First-principles data

1. gaseous B(NH3), name: ammineboron: ωB97M-V//ωB97X-D3(BJ) B 2p character of the orbital vacated on vertical ionization 91 %, hole-orbital weight outside the occupied free-atom shells (vertical ionization) 6 %, r$_{rms}$ of the orbital vacated on vertical ionisation 1.5 Å
2. gaseous BH2(PH3), name: dihydrido(phosphine)boron: ωB97M-V//ωB97X-D3(BJ) B 2p character of the orbital vacated on vertical ionization 66 %, H 1s character of the orbital vacated on vertical ionization 17 %, P 3p character of the orbital vacated on vertical ionization 6 %, hole-orbital weight outside the occupied free-atom shells (vertical ionization) 10 %, r$_{rms}$ of the orbital vacated on vertical ionisation 1.7 Å